DFT results

We ran r2SCAN+rVV10 on monolayer MoS2 with Cl_S substitutions at a density of 1.4 nm⁻² (surface unit cell of 1.40 nm²) (remark: from a provisional projection) and found that its mean Cl-Mo ICOHP for added Cl bonded to 3 Mo is -2.05 eV and its mean Cl-Mo bond order (ICOBI) for added Cl bonded to 3 Mo is 0.33.
We ran r2SCAN+rVV10 on the (2×1) O/Mo(110) surface (1/2 ML O in 3-fold hollows) with an additional 14.3 adsorbed Cl per nm² (surface unit cell of 1.12 nm²) (remark: a rebuilt layer, which a real surface needn't reach; from a provisional projection) and found that its mean Cl-Mo ICOHP for added Cl bonded to 1 Mo is -4.63 eV and its mean Cl-Mo bond order (ICOBI) for added Cl bonded to 1 Mo is 0.87.